DFT results

tetragonal HfWO4(100) slab (space group #129), 7.1 Å film | r2SCAN meta-GGA (remark: doubtful: the cells may differ in a second way, such as a distortion that only some of them made, so their differences needn't come from the stated change) | work function: 3.54 eV
La2Ru2Al (space group Immm), (100) surface, 4.0 Å film | MVS | density of states within about 0.2 eV of the Fermi level: 0.711 states/eV per atom
MgHf2Ir3 (space group P4/mmm), (110) surface, 8.9 Å film | r2SCAN meta-GGA (remark: doubtful) | density of states within about 0.2 eV of the Fermi level: 0.469 states/eV per atom
rhombohedral HgGa4P4Se (space group #160) | HSE06 hybrid DFT | theoretical band gap: 1.64 eV
orthorhombic Mo2CoB2(100) slab (space group #71), 7.9 Å film | DFT (PBEsol) (remark: doubtful: the cells may differ in a second way, such as a distortion that only some of them made, so their differences needn't come from the stated change) | surface energy: 4.12 J/m²
tetragonal Bi2Sb4O8BrCl (space group #139) | HSE06 hybrid DFT | mean electron effective mass: 0.29 electron masses
tetragonal Sc2InN3 (space group #123), S_N defect (next to 1 In and 5 Sc), 1 in 24 | DFT (PBEsol) | substitution energy: 1.01 eV
tetragonal SnS(110) slab (space group #129), 8.8 Å film | MACE-MPA-0 (machine-learned potential) | surface energy: 0.20 J/m²
beta-BaV2P4O14, S_O defect (site 5 of 7), 1 in 28 | r2SCAN meta-GGA | net spin moment of the cell: 8 μB | largest spin moment on one atom: 1.667 μB
monoclinic Ta2Nb4As3P3 (space group #8), Mo_Nb defect (site 1 of 4), 1 in 12 | r2SCAN+SOC | density of states within about 0.4 eV of the Fermi level: 0.250 states/eV per atom
tetragonal Ti2PdCu2(110) slab (space group #129), 6.7 Å film | HSE06 hybrid DFT | theoretical band gap: 0.00 eV
rhombohedral AuIn2Sn2Sb(11-20) slab (space group #166), 10.7 Å film | r2SCAN meta-GGA | mean distance to the nearest neighbour: 2.890 Å | distance between the film's outermost nuclei: 8.762 Å | shortest distance between two atoms: 2.758 Å
BeAg2SnS4 (space group I-4), (100) surface, 14.1 Å film | r2SCAN+D3(BJ) | theoretical smallest direct gap: 1.827 eV
Ba3NiO4 (space group R-3c) | HSE06 hybrid DFT | theoretical widest gap near the Fermi level: 3.535 eV | theoretical gap between filled and empty levels: 3.535 eV | largest spin moment on one atom: 1.509 μB
D019 MoCo3 | DFT (PBEsol) | density of states within about 0.2 eV of the Fermi level: 0.821 states/eV per atom | spin polarisation near the Fermi level: -0.94 % | largest spin moment on one atom: 0.310 μB
hexagonal YSeF(11-20) slab (space group #194), 9.9 Å film | r2SCAN meta-GGA | electron affinity: 3.87 eV